Simulation summary

| Crystal | Space group | Theory | Calculated bandgap energy [eV] |
|---|---|---|---|
| KNaNb2O6 | Pm | DFT-HSE06 | 3.4 |
| CsCaBi | P4/nmm | HSE06 with spin-orbit coupling | 1.3 |
| Rb₂BaS₂ | P3̄m1 | DFT-HSE06 | 3.3 |
| Sc2MgIn | Fm-3m | DFT-r2SCAN | 0.0 |
| Cr₃TeBr₇ | P3m1 | DFT-HSE06 | 2.2 |
| tribarium tungstate | Fm3̄m | DD-r²SCANH with spin-orbit coupling | 5.0 |
| magnesium sulphate | P3₁21 | evGW0 | 10.1 |
| aluminium oxyfluoride | Pmn2₁ | DFT-HSE06 | 6.5 |
| CaSc2GaC | P4/mmm | DFT-r2SCAN | 0.0 |
| Na₂SrCdAs₂ | Pmc2₁ | r²SCAN+rVV10 | 0.5 |
| CoVO₃ | P1̄ | DFT-r2SCAN | 0.6 |
| Li₂Mn₂OTe₂ | Cmcm | DFT-r2SCAN | 1.7 |